Calculated properties

Formula, Space group, Theory, E_f [eV/atom], lab value
rutile-type NiF₂, -, BEEF-vdW, -1.86, "formation enthalpy -657 kJ/mol (tetragonal, 298 K)"
rock-salt CeN, -, optB88-vdW, -1.67, formation enthalpy -78.2 kcal/mol (298 K)
rock-salt CaO, Fm-3m, r2SCAN+rVV10, -3.28, "formation enthalpy -151.9 kcal/mol (rock-salt, 298 K)"
Ru₂TiGe, Fm-3m, HSE06, -0.98, -
Na₂B₈O₁₃, P2₁/c, r2SCAN+D3, -2.58, formation enthalpy -5902.8 kJ/mol (298 K)
Sm₂Ti₂O₅S₂, I4/mmm, MS2, -3.03, -
Rb2CuCl4, Cmce, rVV10, -1.56, -
ZrPt, Cmcm, SCAN, -1.40, formation enthalpy -0.99 eV/atom